At the r2SCAN level, a Ga atom (bonded to 4 O; 3.84 Å from the defect) at interstitial H (charge -1; as H on metal; nearest metals Ga at 1.7 Å, Zn at 1.8 Å, Zn at 2.1 Å, Zn at 3.3 Å and Ga at 3.7 Å) in low-density amorphous InGaZnO4 (5.53 g/cm³) (remark: not checked against measurements; a learned potential made the glass; usually not the lowest form at this charge; includes a lasting rearrangement of the glass; without the cell's charged background, about 0.2 eV higher per unit of positive charge; with the core hole its sign may differ) shows a ΔE_B(Ga 1s, initial state) with respect to the pristine-film Ga average of -0.38 eV and an initial-state Ga 1s core-level binding energy shift relative to the same atom in the defect-free structure of -0.07 eV.